Calculated properties

ZnLaCa2 [I4/mmm, no. 139] by r²SCAN -> colour CIELAB (L*) 84, colour CIELAB (a*) -1, colour CIELAB (b*) 8, colour CIELAB (C*) 8
AgPt8Ba3 [R3m, no. 160] by r²SCAN -> colour CIELAB (L*) 80, colour CIELAB (a*) -3, colour CIELAB (b*) 10, colour CIELAB (C*) 10
PtPd4Ba [Cmmm, no. 65] by r²SCAN -> colour CIELAB (L*) 80, colour CIELAB (a*) 1, colour CIELAB (b*) 1, colour CIELAB (C*) 1
Ir3TiMg2 [Cmmm, no. 65] by r²SCAN -> colour CIELAB (L*) 76, colour CIELAB (a*) 3, colour CIELAB (b*) 0.00, colour CIELAB (C*) 3
Mg5WRh6 [Immm] by r²SCAN -> colour CIELAB (L*) 80, colour CIELAB (a*) 0.00, colour CIELAB (b*) 0.00, colour CIELAB (C*) 0.00
CrSbS2 [R-3m] by r²SCAN -> colour CIELAB (L*) 71, colour CIELAB (a*) 1, colour CIELAB (b*) -2, colour CIELAB (C*) 2
CoMoB3 [Cmcm, no. 63] by r²SCAN -> colour CIELAB (L*) 82, colour CIELAB (a*) -2, colour CIELAB (b*) 5, colour CIELAB (C*) 5
MgMn4GaC2 [P-6m2] by r²SCAN -> colour CIELAB (L*) 76, colour CIELAB (a*) -4, colour CIELAB (b*) 2, colour CIELAB (C*) 5
IrZnSn4 [C2/m] by r²SCAN -> colour CIELAB (L*) 83, colour CIELAB (a*) 1, colour CIELAB (b*) -1, colour CIELAB (C*) 1
Ba2MgAg3As4 [P-4m2] by r²SCAN -> colour CIELAB (L*) 66, colour CIELAB (a*) -3, colour CIELAB (b*) -3, colour CIELAB (C*) 4
PdCu6Zn2 [Immm] by r²SCAN -> colour CIELAB (L*) 87, colour CIELAB (a*) 2, colour CIELAB (b*) 6, colour CIELAB (C*) 7
Lu2CoGa8 [P4/mmm] by r²SCAN -> colour CIELAB (L*) 84, colour CIELAB (a*) 0.00, colour CIELAB (b*) 1, colour CIELAB (C*) 1
InY6La [P4/mmm, no. 123] by r²SCAN -> colour CIELAB (L*) 78, colour CIELAB (a*) 1, colour CIELAB (b*) 3, colour CIELAB (C*) 3
Cu2MgCa2 [Immm, no. 71] by r²SCAN -> colour CIELAB (L*) 90, colour CIELAB (a*) -4, colour CIELAB (b*) 10, colour CIELAB (C*) 11
Ba2Te3 [I4_1/amd, no. 141] by r²SCAN+rVV10 -> colour CIELAB (L*) 39, colour CIELAB (a*) 20, colour CIELAB (b*) -16, colour CIELAB (C*) 26
Ir3Rh2W3 [Immm, no. 71] by r²SCAN -> colour CIELAB (L*) 84, colour CIELAB (a*) 0.00, colour CIELAB (b*) -1, colour CIELAB (C*) 1